Simulation summary

Q: What does HSE12s give for Au$_{\mathrm{Pd}}$ (site 3 of 4) in Zn$_{2}$Pd$_{9}$Hf [P4/mmm] (1 of 18 replaced)?
A: The density of states N(E) averaged over approximately E$_{F}$ ± 0.4 eV is 0.492 states/eV per atom.

Task: estimate the AM05 result for Vac$_{\mathrm{Zr}}^{0}$ (next to 4 N and 2 O) in Zr$_{5}$N$_{5}$O$_{2}$ [C2/m] (36 atoms/cell) (remark: doubtful: the average over energy may be far from the value at the Fermi level itself, and can even change the other way).
Answer: density of states N(E) averaged over approximately E$_{F}$ ± 0.4 eV 0.158 states/eV per atom

Task: estimate the GGA-PBEsol result for Al substituting for Si in MgLaRhSi2 [I-4m2] (1 in 10).
Answer: density of states N(E) averaged over approximately E$_{F}$ ± 0.4 eV 0.563 states/eV per atom

Task: estimate the GGA-PBEsol result for Ta$_{\mathrm{Nb}}$ in Mo$_{7}$Nb [P4/mmm] (1 of 4 replaced).
Answer: density of states N(E) averaged over approximately E$_{F}$ ± 0.4 eV 0.540 states/eV per atom

Task: estimate the GGA-PBEsol result for a neutral O vacancy (4-fold site) in RuCu2O5 [C2/m] (32-atom cell).
Answer: density of states N(E) averaged over approximately E$_{F}$ ± 0.4 eV 0.607 states/eV per atom

Task: estimate the r²SCAN result for Pd$_{2}$AsSe [P2$_{1}$/c].
Answer: density of states N(E) averaged over approximately E$_{F}$ ± 0.4 eV 0.456 states/eV per atom

Q: What does GGA-PBEsol give for Cl$_{\mathrm{Se}}$ (3-fold site) in Chevrel-phase Mo$_{6}$SrSe$_{8}$ (1 of 16 replaced)?
A: The density of states N(E) averaged over approximately E$_{F}$ ± 0.4 eV is 0.402 states/eV per atom.

Task: estimate the r²SCAN result for NaGe$_{6}$ [Cmcm].
Answer: density of states N(E) averaged over approximately E$_{F}$ ± 0.4 eV 0.276 states/eV per atom, G$_{VRH}$ 22.56 GPa, Hill-averaged Young's modulus 59.44 GPa, highest zone-center phonon frequency of the computed cell 267.1 cm^-1, Hill-averaged Poisson ratio 0.317 and aggregate compressional wave velocity V$_{P}$ 4.152 km s⁻¹

Task: estimate the r2SCAN+SOC result for Co$_{8}$Zr$_{3}$Sc [R3m].
Answer: density of states N(E) averaged over approximately E$_{F}$ ± 0.4 eV 1.206 states/eV per atom

Q: What does optB88-vdW+U give for Vac$_{\mathrm{Sn}}^{0}$ in SnCrO$_{2}$ [R$\bar{3}$m] (28 atoms/cell)?
A: The density of states N(E) averaged over approximately E$_{F}$ ± 0.4 eV is 0.100 states/eV per atom, the spin polarisation near the Fermi level is 7.37 %, the total spin magnetic moment of the cell is 20.92 Bohr magnetons and the largest local magnetic moment (spin contribution) is 3.017 Bohr magnetons.

Q: What does HSE06 give for C$_{\mathrm{N}}$ (next to 5 Hf and 1 Zr) in Zr$_{2}$Hf$_{3}$N$_{4}$ [C2/m] (25% C doping)?
A: The density of states N(E) averaged over approximately E$_{F}$ ± 0.4 eV is 0.307 states/eV per atom.

Task: estimate the r²SCAN result for CoFeAs$_{4}$ [P2/m] (remark: doubtful: the average over energy may be far from the value at the Fermi level itself, and can even change the other way).
Answer: density of states N(E) averaged over approximately E$_{F}$ ± 0.4 eV 0.208 states/eV per atom

Q: What does BEEF-vdW give for InZnPd$_{2}$ [P4/mmm]?
A: The density of states N(E) averaged over approximately E$_{F}$ ± 0.4 eV is 0.380 states/eV per atom.

Q: What does r²SCAN give for Vac$_{\mathrm{B}}^{0}$ in Pt$_{7}$CaBa$_{2}$B$_{2}$ [C2/m] (36 atoms/cell)?
A: The density of states N(E) averaged over approximately E$_{F}$ ± 0.4 eV is 0.298 states/eV per atom.

Task: estimate the SOGGA11 result for Al$_{\mathrm{B}}$ in CrB-type niobium monoboride (1 of 14 replaced).
Answer: density of states N(E) averaged over approximately E$_{F}$ ± 0.4 eV 0.257 states/eV per atom

Q: What does HSE06 give for Vac$_{\mathrm{La}}^{0}$ in PtLaSi$_{2}$ [Cmcm] (32 atoms/cell)?
A: The density of states N(E) averaged over approximately E$_{F}$ ± 0.4 eV is 0.329 states/eV per atom.

Q: What does GGA-PBEsol give for Bi$_{\mathrm{i}}^{0}$ in Bi$_{2}$Rh$_{3}$S$_{2}$ [I2$_{1}$3] (28 atoms/cell)?
A: The density of states N(E) averaged over approximately E$_{F}$ ± 0.4 eV is 0.509 states/eV per atom.

Q: What does GGA-PBEsol give for Co$_{\mathrm{Ni}}^{0}$ (next to 4 Co and 8 Fe) in Ni$_{2}$PtCo$_{3}$Fe$_{6}$ [Imm2] (36 atoms/cell)?
A: The density of states N(E) averaged over approximately E$_{F}$ ± 0.4 eV is 1.194 states/eV per atom, the spin polarisation near the Fermi level is -24.40 %, the total spin magnetic moment of the cell is 65.22 Bohr magnetons and the largest local magnetic moment (spin contribution) is 2.606 Bohr magnetons.

Q: What does r²SCAN give for W substituting for Ta in Ti3Ta2NbRu6 [P-3m1] (1 in 8)?
A: The density of states N(E) averaged over approximately E$_{F}$ ± 0.4 eV is 1.023 states/eV per atom.

Q: What does r2SCAN+SOC give for CrMoW$_{3}$N$_{5}$ [P3m1]?
A: The density of states N(E) averaged over approximately E$_{F}$ ± 0.4 eV is 0.639 states/eV per atom.

Q: What does r²SCAN give for Vac$_{\mathrm{In}}^{0}$ in InCu$_{3}$Ag [P$\bar{1}$] (30 atoms/cell)?
A: The density of states N(E) averaged over approximately E$_{F}$ ± 0.4 eV is 0.310 states/eV per atom.

Task: estimate the r²SCAN result for BiY$_{2}$La$_{2}$Sb [Imma].
Answer: density of states N(E) averaged over approximately E$_{F}$ ± 0.4 eV 0.895 states/eV per atom, G$_{VRH}$ 33.69 GPa, Hill-averaged Young's modulus 84.51 GPa, alloy formation enthalpy from the P4/nmm parent compounds LaYBi and LaYSb 2.004 meV atom⁻¹, Hill-averaged Poisson ratio 0.254 and aggregate compressional wave velocity V$_{P}$ 3.883 km s⁻¹

Q: What does N12 give for Zn$_{3}$Au$_{4}$Ti [P4/mmm]?
A: The density of states N(E) averaged over approximately E$_{F}$ ± 0.4 eV is 0.531 states/eV per atom.

Q: What does GGA-PBEsol give for C$_{\mathrm{i}}^{0}$ in GeSi$_{7}$C$_{7}$Sn [Pmm2] (32 atoms/cell)?
A: The density of states N(E) averaged over approximately E$_{F}$ ± 0.4 eV is 0.206 states/eV per atom.